Compound, System, Functional, Remark, Result
"Ge(111), with one H on each top Ge atom", "etch step (*Ge)SiH2(OH) + H(g) → *Ge• + SiH3(OH)(g) (H• breaking the last Si-Ge back bond, from the Si side), 1.25 nm² cell", RPBE//r2SCAN+rVV10, not checked against measurements, "adsorption energy before reaction (negative if bound) 0.06 eV; reaction energy (from the separated reactants to the separated products) -1.56 eV; reaction energy (from the separated reactants to the adsorbed products, before desorption) -1.42 eV; desorption energy of the gaseous product -0.14 eV"
α-cristobalite SiO₂(101) slab with a surface concentration of 4.9 F atoms per nm², "ligand transfer F* + HCOOH → HCOO* + HF, which hands HCOO to a top Si atom (originally bonded to 3 O and 1 F), periodic surface cell, 1.63 nm² in area", r2SCAN+rVV10, not checked against measurements, "adsorption energy before reaction (negative if bound) -0.45 eV; reaction energy (from the separated reactants to the separated products) 0.57 eV; reaction energy (from the separated reactants to the adsorbed products, before desorption) 0.06 eV; desorption energy of the gaseous product 0.51 eV"
clean GaAs(001)-c(4×4)β, "reaction Sb(CH3)3(g) → Sb(CH3)2* + CH3* (dissociative adsorption) at the two atoms of one dimer (bare As and bare As), the dimer is the middle one of its block, 1.28 nm² cell", HSE06-D3(BJ)//r2SCAN+rVV10, not checked against measurements, "adsorption energy before reaction (negative if bound) -0.75 eV; reaction energy (from the separated reactants to the product, at the best site found) -1.19 eV"
"Si0.5Ge0.5(100)-(2×1), with one H on each dimer atom", "etch step (*GeH)(*Si)2SiH + Cl2(g) → (*GeH)(*Si)SiHCl + *SiCl (Cl2 breaking the Si-Si back bond), at the Si that starts bonded to H at 1.49, Si at 2.35, Si at 2.36 and Ge at 2.46 Å, whose 2.36 Å bond breaks, 1.22 nm² cell", HSE06-D3(BJ)//r2SCAN+rVV10, not checked against measurements; one random arrangement of the alloy, adsorption energy before reaction (negative if bound) -0.30 eV; reaction energy (from the separated reactants to the product) -2.22 eV
"AlN(10-10), with one NH2 on each top Al and one H on each top N", "reaction NH2* + H2O2 → OOH* + NH3 (surface group's replacement), 0.93 nm² cell", RPBE//r2SCAN+rVV10, not checked against measurements, "adsorption energy before reaction (negative if bound) -0.18 eV; reaction energy (from the separated reactants to the separated products, at the best site found) -0.82 eV"
Si(111) with a monolayer of H (one on each outermost Si atom), "etch step (*Si)GeBr3 + HBr(g) → *SiH + GeBr4(g) (HBr breaking the last Ge-Si back bond), simulation box with 1.15 nm² in-plane area", RPBE//r2SCAN+rVV10, not checked against measurements, "adsorption energy before reaction (negative if bound) 0.06 eV; reaction energy (from the separated reactants to the separated products) -0.55 eV; reaction energy (from the separated reactants to the adsorbed products, before desorption) -0.35 eV; desorption energy of the gaseous product -0.20 eV"
"hydroxylated monoclinic ZrO2(001), with 7.5 bridging OH per nm²", "reaction O-AlMeCl* + H2O → O-AlCl(OH)* + CH4 (co-reactant's ligand exchange; following O-H* + AlMe2Cl → O-AlMeCl* + CH4; the grafted Al is bonded to two O and one OH of the surface), 1.07 nm² cell", HSE06-D3(BJ)//r2SCAN+rVV10, not checked against measurements, "adsorption energy before reaction (negative if bound) -0.96 eV; reaction energy (from the separated reactants to the separated products) -1.47 eV; reaction energy (from the separated reactants to the separated products, at the best site found) -1.83 eV; reaction energy (from the separated reactants to the adsorbed products, before desorption) -1.76 eV; desorption energy of the gaseous product 0.29 eV"
"ZrF₄ (β polymorph), (100) surface", "ligand transfer F* + TiCl4 → Cl* + TiFCl3, which hands Cl to a top Zr atom (originally bonded to 6 F; already with 1 Cl in place of as many F), periodic surface cell, 1.54 nm² in area", ωB97M-V//r2SCAN+rVV10, not checked against measurements, "adsorption energy before reaction (negative if bound) -0.79 eV; reaction energy (from the separated reactants to the separated products) 0.27 eV; reaction energy (from the separated reactants to the adsorbed products, before desorption) -0.35 eV; desorption energy of the gaseous product 0.62 eV"
"fluorinated α-Al2O3(0001), with 10.2 F per nm²", "ligand transfer F* + Sn(acac)2 → acac* + SnF(acac), which hands acac to a top Al atom (originally bonded to 2 O and 2 F), 1.37 nm² cell", RPBE//r2SCAN+rVV10, not checked against measurements; the starting site has a lower form, "adsorption energy before reaction (negative if bound) 0.53 eV; reaction energy (from the separated reactants to the separated products) -0.92 eV; reaction energy (from the separated reactants to the adsorbed products, before desorption) -0.37 eV; desorption energy of the gaseous product -0.54 eV"
adsorbate-free Nb(110), "etch step CHF3(g) → CHF (on 4 Nb) + 2 F (each on 3 Nb) (CHF3 breaking its C-F bond), periodic surface cell, 1.23 nm² in area", rev-vdW-DF2//r2SCAN+rVV10, not checked against measurements, adsorption energy before reaction (negative if bound) -0.12 eV; reaction energy (from the separated reactants to the product) -4.76 eV
bare β-Mo2N(001), "etch step *Mo + *NH2 + HF(g) → *Mo-F + NH3(g) (HF turning NH2 into NH3; once the site has reacted with 2 HF), 1.44 nm² cell", r2SCAN+rVV10, "not checked against measurements; r2SCAN+rVV10's magnetism here may be an artefact; the surface is metastable, as it has a lower form", "adsorption energy before reaction (negative if bound) -0.95 eV; reaction energy (from the separated reactants to the separated products, at the best site found) 0.00 eV; reaction energy (from the separated reactants to the adsorbed products, before desorption) -1.59 eV"
amorphous InGaZnO4 with 6.9 OH per nm², "reaction O-SiH2Cl* + H2O → O-SiH2(OH)* + HCl (co-reactant's ligand exchange; following O-H* + SiH2Cl2 → O-SiH2Cl* + HCl; the grafted Si is bonded to one O of the surface), 1.16 nm² cell", r2SCAN+rVV10, not checked against measurements; one patch of a glass that a learned potential made, "adsorption energy before reaction (negative if bound) -0.76 eV; reaction energy (from the separated reactants to the separated products, at the best site found) -0.16 eV"
LaCl₃(10-10) surface, "ligand transfer Cl* + H(Me2amd) → Me2amd* + HCl (Me2amd = N,N'-dimethylacetamidinate), which hands Me2amd to a top La atom (originally bonded to 8 Cl), periodic surface cell, 1.96 nm² in area", ωB97M-V//r2SCAN+rVV10, not checked against measurements, "adsorption energy before reaction (negative if bound) -1.56 eV; reaction energy (from the separated reactants to the separated products) 0.46 eV; reaction energy (from the separated reactants to the adsorbed products, before desorption) 0.42 eV; desorption energy of the gaseous product 0.04 eV"
pristine MgO(100), "etch step CCl4(g) → CCl3 (on 2 Mg) + Cl (on 2 Mg), where the CCl3 is held only through its Cl, with no bond from its C to the surface (CCl4 breaking its C-Cl bond), simulation box with 1.41 nm² in-plane area", rev-vdW-DF2//r2SCAN+rVV10, not checked against measurements, adsorption energy before reaction (negative if bound) -0.44 eV
pristine Cu₂O(111), "etch step SF4(g) → F (on 1 Cu) + SF3 (on 1 O), with the surface's Cu-Cu, Cu-Cu, Cu-Cu, Cu-Cu and Cu-Cu formed, and Cu-Cu, Cu-Cu, Cu-Cu, Cu-Cu and Cu-Cu parted (SF4 breaking its S-F bond), simulation box with 1.24 nm² in-plane area", r2SCAN+rVV10, "not checked against measurements; the reference surface relaxed to a lower form; the surface is metastable, as it has a lower form", adsorption energy before reaction (negative if bound) -0.92 eV; reaction energy (from the separated reactants to the product) -0.99 eV
otherwise clean mixed-dimer GaP(001)-(2×4) surface, "reaction AsH3(g) + CH3* → AsH2* + CH4(g) (exchange with a surface group; the molecule's H atom bonds to the surface group's C atom, and the rest of the molecule stays on the surface) at a surface Ga atom, neighbouring P capped by H, 2.36 nm² simulation cell", ωB97M-V//r2SCAN+rVV10, not checked against measurements, "adsorption energy before reaction (negative if bound) -0.54 eV; reaction energy (from the separated reactants to the separated products) -0.62 eV; reaction energy (from the separated reactants to the adsorbed products, before desorption) -0.77 eV; desorption energy of the gaseous product 0.15 eV"
otherwise uncovered (10-10) surface of GaN, "reaction Ga(CH3)3(g) + NH2* → NH(Ga(CH3)2)* + CH4(g) (exchange with a surface group; the two bonds swap partners) at a surface Ga atom, neighbouring N capped by H, 1.32 nm² simulation cell", ωB97M-V//r2SCAN+rVV10, not checked against measurements, "adsorption energy before reaction (negative if bound) -1.65 eV; reaction energy (from the separated reactants to the separated products) -1.48 eV; reaction energy (from the separated reactants to the adsorbed products, before desorption) -1.86 eV; desorption energy of the gaseous product 0.38 eV"
bare rutile TiO2(110), "etch step *TiF + HF(g) → *TiF-F + H (on 1 O) (HF splitting its H-F bond; once the site has reacted with 1 HF), 1.15 nm² cell", rev-vdW-DF2//r2SCAN+rVV10, not checked against measurements; sensitive to the slab's thickness, adsorption energy before reaction (negative if bound) -0.78 eV; reaction energy (from the separated reactants to the product) -0.33 eV
bare monoclinic HfO₂(-111), "reaction SiH4 → SiH3* + H* (dissociative adsorption), simulation box cross-sectional area: 1.31 nm2", RPBE//r2SCAN+rVV10, not checked against measurements, "adsorption energy before reaction (negative if bound) 0.31 eV; reaction energy (from the separated reactants to the product) 0.27 eV; reaction energy (from the separated reactants to the product, at the best site found) 0.02 eV"
bare In0.5Ga0.5As(110), "etch step HF(g) → F (on 1 Ga) + H (on 1 As) (HF splitting its H-F bond, starting over Ga and As), 1.46 nm² cell", RPBE//r2SCAN+rVV10, not checked against measurements; the alloy is an ordered stand-in, "adsorption energy before reaction (negative if bound) -0.22 eV; reaction energy (from the separated reactants to the product) -0.33 eV; energy of the same dissociation (from the separated reactants to its lowest product found, which may be bonded otherwise than in the equation) -0.52 eV"
H-covered InN(0001) surface, "reaction GaCl(g) + H* → GaHCl* (insertion in a surface bond) at a surface In atom, θ_H = 0.75 ML, cell area 1.30 nm²", RPBE//r2SCAN+rVV10, not checked against measurements, adsorption energy before reaction (negative if bound) -0.95 eV; reaction energy (from the separated reactants to the product) -0.93 eV
β-Si3N4(0001) with 6.0 NH2 and 6.0 NH per nm², "etch step (*N)2Si(OH)2 + H3PO4(g) → (*N)Si(OH)2(OPO(OH)2)···*NH (H3PO4 adding across the Si-N back bond; once the site has reacted with 1 H2O; the site also has a dative bond to *NH2), 1.50 nm² cell", HSE06-D3(BJ)//r2SCAN+rVV10, not checked against measurements; a proton is already shared or passed in the adsorbed state, adsorption energy before reaction (negative if bound) -1.55 eV
"hydroxylated β-Ga2O3(010), with 5.8 terminal OH and 5.8 bridging OH per nm²", "reaction O-GaMe2* + H2O2 → O-GaMe(OMe)* + H2O (oxidant's insertion; following O-H* + GaMe3 → O-GaMe2* + CH4; the grafted Ga is bonded to one O and one OH of the surface), 1.37 nm² cell", HSE06-D3(BJ)//r2SCAN+rVV10, not checked against measurements, "adsorption energy before reaction (negative if bound) -0.88 eV; reaction energy (from the separated reactants to the separated products) -3.99 eV; reaction energy (from the separated reactants to the separated products, at the best site found) -4.07 eV; reaction energy (from the separated reactants to the adsorbed products, before desorption) -4.68 eV; desorption energy of the gaseous product 0.70 eV"
"diamond(111), with one H on each top C atom", "etch step (*C)3CH + HF(g) → (*C)3CF + H2(g) (HF replacing H), 0.88 nm² cell", RPBE//r2SCAN+rVV10, not checked against measurements, "adsorption energy before reaction (negative if bound) 0.04 eV; reaction energy (from the separated reactants to the separated products) 0.84 eV; reaction energy (from the separated reactants to the adsorbed products, before desorption) 0.86 eV; desorption energy of the gaseous product -0.02 eV"